According to optB86b-vdW, monolayer H-WTe₂ on a polar α-In₂Se₃-type Ga₂S₃ monolayer (1×1 on 1×1 cells, the polar layer strained to fit, the polar layer's dipole away from H-WTe2, which lies on its sixfold side) (remark: not checked against measurements; rough, as the gap is nearly or fully closed) has a valence band offset (H-WTe2's edge minus the polar layer's) of 1.634 eV, a valence band edge of H-WTe2 relative to the vacuum below the polar layer of -3.690 eV, a conduction band offset (H-WTe2's edge minus the polar layer's) of 1.044 eV and a conduction band edge of H-WTe2 relative to the vacuum below the polar layer of -2.524 eV.

At the HSE06 on r²SCAN+rVV10 geometries level, monolayer WS2 on a polar monolayer of α-In2Se3 (√7×√7 on 2×2 cells, rotated by 19°, the polar layer strained to fit, the polar layer's dipole towards WS2, which lies on its fourfold side) (remark: not checked against measurements) shows a VB offset (positive when the WS₂ edge lies above the polar layer's) of -0.226 eV, a vacuum-aligned VBM of WS₂ (vacuum taken below the polar layer) of -7.364 eV, a conduction-band offset (CBO) of WS₂ with respect to the polar layer of 0.573 eV and a vacuum-aligned CBM of WS₂ (vacuum reference below the polar layer) of -5.136 eV.

At the rev-vdW-DF2 level, a ZrS₂/CuBiP₂S₆ heterostructure (monolayer on polar monolayer) (ZrS₂ on the polar layer's Cu-free face, √3×√3 on 1×1 cells twisted by 30°, polar layer strained to fit with its dipole pointing away from the interface) (remark: not checked against measurements) shows a VB offset (positive when the ZrS₂ edge lies above the polar layer's) of -0.146 eV, a vacuum-aligned VBM of ZrS₂ (vacuum taken below the polar layer) of -6.256 eV and a vacuum-aligned CBM of ZrS₂ (vacuum reference below the polar layer) of -5.127 eV.